## Cl substituting for Ni at the Σ9 (221)[1-10] symmetric tilt grain boundary in CsCl-type NiAl, 4.06 solute atoms per nm²
DFT (r2SCAN) results
remark: a lower structure may exist; the solute changed the boundary's structure
shortest chlorine-aluminum distance: 2.45 Å
shortest chlorine-nickel distance: 2.57 Å
Bader charge q$_{B}$ of the Cl impurity: -0.98 e
expansion normal to the boundary relative to the clean boundary: 0.83 Å

## Ru$_{2}$Al$_{3}$ intermetallic [I4/mmm], Cl interstitial defect, most stable site, Cl next to 2 Al and 4 Ru
DFT (r2SCAN) results
shortest chlorine-aluminum distance: 2.17 Å
shortest chlorine-ruthenium distance: 2.27 Å
distance between the Cl atom and the closest Al site of the perfect lattice: 1.54 Å